Calculated properties

undercoordinated Si site (three C neighbors, one dangling bond) to which O has been added near the boundary between SiO$_{2}$ and the polar planes of 4H-SiC, 0.8 Å into the 4H-SiC from interface 1, the Si face, (0001), of 4H-SiC against SiO2 by HSE06 (remark: one site in one model; the passivant also bonds to other atoms; the defect moves or rebonds away from this site) => net spin moment (charge state +1) 0.00 μB, length of the O atom's shortest bond, to C (charge state +1) 1.526 Å, intrinsic atomic orbital (IAO) charge of the O atom (charge state +1) -0.61 e